crystal & symmetry & case & theory & remark & result \\
\hline
ScAgZn2 & Fm-3m, #225 & - & HSE & - & density of electronic states g(E) within roughly 0.2 eV on either side of the Fermi level 0.305 states/eV per atom; Fermi-surface average of v_F 7.107 10⁵ m/s \\
Ti3AlO & Cmcm & - & r2SCAN+D3(BJ) & - & density of electronic states g(E) within roughly 0.2 eV on either side of the Fermi level 0.570 states/eV per atom \\
Mo2CoNi2Si4 & P-3m1, #164 & - & SG4 & - & density of electronic states g(E) within roughly 0.2 eV on either side of the Fermi level 0.940 states/eV per atom \\
CeSbTe & P4/nmm & - & r²SCAN & doubtful: the cell isn't fully relaxed & density of electronic states g(E) within roughly 0.2 eV on either side of the Fermi level 1.746 states/eV per atom; spin polarization near the Fermi level 90.24 %; largest on-site spin moment 0.899 Bohr magnetons \\
MnRu2As & Fm-3m, #225 & - & GGA-PBEsol & - & density of electronic states g(E) within roughly 0.2 eV on either side of the Fermi level 0.605 states/eV per atom; Fermi-surface average of v_F 3.153 10⁵ m/s; spin polarization near the Fermi level 91.87 %; Voigt–Reuss–Hill shear modulus 101.4 GPa; Young's modulus (Voigt–Reuss–Hill average) 267.4 GPa; elastic stiffness c11 363.9 GPa \\
Mg2Ir2Si & P4/mbm & (100) surface, 6.1 Å film & r²SCAN & - & density of electronic states g(E) within roughly 0.2 eV on either side of the Fermi level 0.529 states/eV per atom \\
TiNi2Si6 & P-3m1, #164 & (10-10) slab, 9.6 Å thick & TM & - & density of electronic states g(E) within roughly 0.2 eV on either side of the Fermi level 0.405 states/eV per atom \\
ZrPd3 & I4/mmm, #139 & - & r2SCAN+rVV10 & - & density of electronic states g(E) within roughly 0.2 eV on either side of the Fermi level 0.347 states/eV per atom; Fermi-surface average of v_F 5.337 10⁵ m/s \\
La2CoPtGe4 & Amm2, #38 & (010) slab, 6.4 Å thick & GGA-PBEsol & - & density of electronic states g(E) within roughly 0.2 eV on either side of the Fermi level 0.974 states/eV per atom \\
Au2Ag2SnBi & I4mm, #107 & (100) slab, 4.1 Å thick & r²SCAN & doubtful & density of electronic states g(E) within roughly 0.2 eV on either side of the Fermi level 0.389 states/eV per atom \\
SrIrSi & P213, #198 & (001) slab, 12.9 Å thick & r²SCAN & - & density of electronic states g(E) within roughly 0.2 eV on either side of the Fermi level 0.475 states/eV per atom \\
SrAuCuGe2 & I-4m2, #119 & - & HSEsol & - & density of electronic states g(E) within roughly 0.2 eV on either side of the Fermi level 0.266 states/eV per atom \\
RhPtNi2 & P4mm & (110) surface, 7.5 Å film & mBEEF & - & density of electronic states g(E) within roughly 0.2 eV on either side of the Fermi level 1.098 states/eV per atom; spin polarization near the Fermi level -38.85 %; largest on-site spin moment 1.027 Bohr magnetons \\
LaScGa2 & Fm-3m & - & GGA-PBEsol & - & density of electronic states g(E) within roughly 0.2 eV on either side of the Fermi level 0.520 states/eV per atom; Fermi-surface average of v_F 4.369 10⁵ m/s; Voigt–Reuss–Hill shear modulus 39.81 GPa; Young's modulus (Voigt–Reuss–Hill average) 100.3 GPa; elastic stiffness c11 95.96 GPa; elastic stiffness c12 56.52 GPa \\
Ca3Pd2Au & Cmmm & (010) surface, 14.8 Å film & HSE & doubtful & density of electronic states g(E) within roughly 0.2 eV on either side of the Fermi level 0.312 states/eV per atom \\
WCr & P4/nmm, #129 & (001) slab, 18.0 Å thick & HSE & - & density of electronic states g(E) within roughly 0.2 eV on either side of the Fermi level 0.624 states/eV per atom \\